Simulation summary

When the Mn-Fe-Al compound MnFeAl4 in P4/mmm, no. 123 is calculated with DFT-PBEsol, the electronic density of states near the Fermi level (within about 0.4 eV) is 0.522 states/eV per atom, the spin polarisation near the Fermi level is -44.13 %, the GH is 103.0 GPa, the E_VRH is 252.3 GPa, the C11 is 243.3 GPa and the C12 is 121.2 GPa.
When the Li-Cu compound LiCu3 in I4/mmm, no. 139 is calculated with DFT-r2SCAN, the electronic density of states near the Fermi level (within about 0.4 eV) is 0.276 states/eV per atom.
When the Ta-Rh compound Ta3Rh in Pm-3n, no. 223 is calculated with MS-B86bl, the electronic density of states near the Fermi level (within about 0.4 eV) is 0.641 states/eV per atom.
We ran DFT-HSE06 on Ta2Zr2In2AlGa in P4mm, no. 99 (3:3 superlattice) (remark: doubtful: differences from other cells or methods may come from unequal k-meshes, smearings or other settings) and found that its electronic density of states near the Fermi level (within about 0.4 eV) is 0.353 states/eV per atom.